| Compound | Symmetry | System | Functional | Remark | Result |
|---|---|---|---|---|---|
| TaNb5P6 | Amm2 | -1% biaxial strain in the (100) plane | DFT-r2SCAN | - | DOS near E_F (about ±0.4 eV) 0.262 states/eV per atom; E_strained − E_unstrained 3.139 meV/atom; average in-plane stress (tensile positive) -3.019 GPa |
| Ga₅B₃N₇Sb | P3m1, trigonal | - | DFT-r2SCAN | - | DOS near E_F (about ±0.4 eV) 0.059 states/eV per atom |
| MnFe₂PtNi₂ | P4mm, tetragonal | under biaxial strain of +2% in the (001) plane | DFT (LDA) | doubtful | DOS near E_F (about ±0.4 eV) 1.154 states/eV per atom; highest spin moment of any atom 3.022 μ_B |
| RuRh2In3 | I4/mmm | +1.5% biaxial strain in the (001) plane | TM | - | DOS near E_F (about ±0.4 eV) 0.348 states/eV per atom |
| Li3NpS4 | Fmmm | - | DFT-PBEsol | - | DOS near E_F (about ±0.4 eV) 0.574 states/eV per atom; spin polarisation near the Fermi level 99.75 %; Hill-averaged shear modulus G_H 27.81 GPa; modulus of elasticity (Hill average) 70.33 GPa; Poisson's ratio (Hill) 0.265; longitudinal sound speed in the polycrystalline material 4.398 km/s |
| Ti4CoCu8Al3 | P4/mmm | at 8 GPa | PBEsol+SOC | - | DOS near E_F (about ±0.4 eV) 0.784 states/eV per atom; highest spin moment of any atom 1.218 μ_B; largest absolute orbital contribution to an atom's magnetic moment 0.093 μ_B |
| VMnCo₄Ga₂ | R-3m, rhombohedral | R-3m ordering, 100% unlike pairs | DFT-PBEsol | - | DOS near E_F (about ±0.4 eV) 0.575 states/eV per atom; spin polarisation near the Fermi level 56.59 %; highest spin moment of any atom 2.944 μ_B |
| BaCa3Rh6Cu2 | R3m | - | SOGGA11 | - | DOS near E_F (about ±0.4 eV) 0.957 states/eV per atom |
| Zr8Ir5RhPd2 | Cm | - | DFT-r2SCAN | - | DOS near E_F (about ±0.4 eV) 0.667 states/eV per atom |
| Sn₂GeTeSe₃ | P1, triclinic | - | rVV10 | - | DOS near E_F (about ±0.4 eV) 0.374 states/eV per atom |
| Pd₈CuAgIn₆ | I4/mmm, tetragonal | - | DFT-PBEsol | - | DOS near E_F (about ±0.4 eV) 0.349 states/eV per atom |
| ZrPt₅Co₂ | I4/mmm, tetragonal | antiferromagnetic order between adjacent (001) planes | DFT-HSE06 | - | DOS near E_F (about ±0.4 eV) 0.293 states/eV per atom; highest spin moment of any atom 2.494 μ_B; energy relative to the ferromagnetically initialized state -29.14 meV per Co atom |
| La₄Zn₄Al₃In | Pm, monoclinic | -2.25% uniaxial deformation along [100], cell otherwise fixed | r²SCAN+SOC | - | DOS near E_F (about ±0.4 eV) 0.514 states/eV per atom |
| Sn6S5 | C2/m | +1.6% uniaxial strain along [001], other dimensions held | DFT-PBEsol | - | DOS near E_F (about ±0.4 eV) 0.306 states/eV per atom; E_strained − E_unstrained 1.210 meV/atom; tension-positive uniaxial stress 1.073 GPa |
| FeBi₆O₁₂ | R-3, rhombohedral | - | DFT-r2SCAN | - | DOS near E_F (about ±0.4 eV) 0.396 states/eV per atom; spin polarisation near the Fermi level -0.89 %; highest spin moment of any atom 2.682 μ_B |
| Zr₂Pt₂Se₅Te₃ | Pm, monoclinic | - | DFT (LDA) | - | DOS near E_F (about ±0.4 eV) 0.283 states/eV per atom |
| CoPt3Fe12 | P4/mmm | - | DFT-r2SCAN | - | DOS near E_F (about ±0.4 eV) 0.522 states/eV per atom; spin polarisation near the Fermi level -56.49 %; highest spin moment of any atom 3.016 μ_B |
| Mg₂Pd₅Ag₃Au₂ | Cm, monoclinic | pressure: 7.5 GPa | HSEsol | - | DOS near E_F (about ±0.4 eV) 0.246 states/eV per atom |
| Hf₂ZrNbS₈ | P3m1, trigonal | -0.8% axial strain in the [1-100] direction | optB88-vdW | - | DOS near E_F (about ±0.4 eV) 0.235 states/eV per atom |
| Hf3NbRh12 | Im-3m | at 8 GPa | SOGGA11 | - | DOS near E_F (about ±0.4 eV) 0.803 states/eV per atom |
| Ge₆Si₅C₃ | Cm, monoclinic | +2% axial strain in the [001] direction | DFT-r2SCAN | - | DOS near E_F (about ±0.4 eV) 0.062 states/eV per atom; E_strained − E_unstrained 3.438 meV/atom; tension-positive uniaxial stress 3.392 GPa |
| CoTl₂ | Fddd, orthorhombic | - | DFT-PBEsol | - | DOS near E_F (about ±0.4 eV) 0.975 states/eV per atom; spin polarisation near the Fermi level -45.63 %; highest spin moment of any atom 0.713 μ_B |
| LaRuC₂ | P4₁, tetragonal | - | BLYP | - | DOS near E_F (about ±0.4 eV) 0.546 states/eV per atom |
| FeCo₃Pd | P1, triclinic | Cm configuration | DFT-HSE06 | - | DOS near E_F (about ±0.4 eV) 0.341 states/eV per atom; spin polarisation near the Fermi level -41.14 %; highest spin moment of any atom 3.313 μ_B |